DFT results

[HISS] C_O with added H near the a-Al2O3/a-In3GaZn2O8 interface, a-In3GaZn2O8 side of interface 1, d = 5.3 Å (remark: one site in one model; shallow levels aren't counted; the passivant doesn't stay bonded at the defect; includes a wider rearrangement of the stack; its depth differs with its charge): stable charge state q at EF = EV (amorphous In3GaZn2O8) = 7 e, q at EF = E_CBM of amorphous In3GaZn2O8 = 5 e
[HISS] Ga on Hf's site near the interface of amorphous HfO2 on amorphous In3GaZn2O8, 5.8 Å into the amorphous HfO2 from interface 1, at a site bonded to 6 O (remark: one site in one model; shallow levels aren't counted): stable charge state q at EF = EV (amorphous In3GaZn2O8) = 1 e, q at EF = E_CBM of amorphous In3GaZn2O8 = -1 e